Simulation summary

According to AM05, TaWCo3Cu (R3m) (remark: doubtful: the result may owe much to the strain of another method's geometry) has a net magnetic moment μ of 0.27 Bohr magnetons per atom.

At the DFT (PBEsol) level, the Fe-Mn-Ni compound Fe12Mn3Ni (Pm-3m) shows a net magnetic moment μ of 1.82 Bohr magnetons per atom.